First-principles data

formula	symmetry	system	method	remark	result
Ca5VO6	C2/m	-1% uniaxial strain along [010]	vdW-DF-C09	not the ground state	magnetization M 0.2 μ_B/atom
Zr₃Nb₅Pd₂	Amm2	-	r²SCAN	doubtful: the cell and its end members may not have kept one structure	alloy formation enthalpy from the Fmmm parent compounds Nb₄Pd and Zr₄Pd 83.25 meV atom⁻¹
In₃GaAlN₅	R3m	ε_biax = +3% in the (101̄0) plane	PET-OMat-S (machine-learned potential)	-	E(ε) − E(0) 20.39 meV atom⁻¹; ⟨σ∥⟩ (tension positive) 7.522 GPa
Cs₆Au₄BrCl	I4/mmm	-	BEEF-vdW	-	heat of formation -1.0 eV atom⁻¹
VPd₂Zn	P4/mmm	with the lattice vectors of VNi₂Zn	SCAN	-	calculated energy gap 0.0 eV
TaPd₂	I4/mmm	-	TM	-	density of states within about 0.2 eV of the Fermi energy 0.523 states/eV per atom; average Fermi velocity 3.965 10⁵ m/s
ScRhAg₂	I4/mmm	-	PBEsol	-	electrical resistivity at 300 K 13 uOhm cm
GaPSe4	P-42c	-	r²SCAN+D3(BJ)	-	minimum optical phonon frequency ω_min at the Γ point (imaginary modes negative) 46.00 cm⁻¹
CsAlSe₂	C2/c	-	r²SCAN	-	V/N 35 Å^3/atom
Cd₃Hg₂STe₄	Imm2	-	Stillinger-Weber (force field)	-	minimum optical phonon frequency ω_min at the Γ point (imaginary modes negative) 36.69 cm⁻¹
ZnIn₂Se₄	P4̄2m	-	TASK	-	conduction-band effective mass 0.19 m_0
RhPt₃	P4/mmm	-	PBEsol+SOC	doubtful	average Fermi velocity 2.824 10⁵ m/s
K₃NaMoWO₈	P3m1	under uniaxial strain of +0.5% in the [112̄0] direction	HSE06	-	a 6.093 Å; lattice constant c 7.679 Å; ρ 3.673 g/cc; mean nearest-neighbor separation 2.003 Å; shortest Mo–neighbor distance in the first coordination shell 1.743 Å; maximum first-shell bond length around molybdenum 1.761 Å
InGaAsSb	P4mm	ε_biax = +0.75% in the (001) plane	HISS+SOC	-	calculated energy gap 0.0 eV
RbFeF6	R-3m	-	r²SCAN	-	V/N 15 Å^3/atom
Au2HgSiSe2Te2	Fmm2	-	HSE06	-	calculated minimum direct band gap 0.211 eV
Ta₃Nb₂CN₄	P3m1	-	LDA	-	V/N 11 Å^3/atom
TiInSb	P4/nmm	-	OFR2	-	density of states within about 0.2 eV of the Fermi energy 0.852 states/eV per atom
FePdNi₂B₂	Fmm2	-	HSE06	not the ground state	V/N 10 Å^3/atom
MgCd2HgS2Se2	Pm	-	HSE06	-	ρ 5.245 g/cc; mean nearest-neighbor separation 2.543 Å; a 5.949 Å; cell length b 4.227 Å; lattice constant c 8.456 Å; conventional-cell β 90.01 deg
La₂CoNiO₆	R3̄	shear strain of +1.2% between the [112̄0] and [11̄00] directions	r²SCAN	-	mean nearest-neighbor separation 2.012 Å; shortest Co–neighbor distance in the first coordination shell 1.891 Å; maximum first-shell bond length around cobalt 1.899 Å
PbSn4Se5	R-3m	-	vdW-DF2	-	V/N 31 Å^3/atom
PdSb₂	Pnnm	under uniaxial strain of +1.2% in the [010] direction	PBEsol	without LO-TO splitting	highest-frequency Γ mode without LO–TO splitting 202 cm⁻¹
Bi₂Sb₂SeSTe₄	P2/m	-	HSE06+D3(BJ)	-	heat of formation -0.3 eV atom⁻¹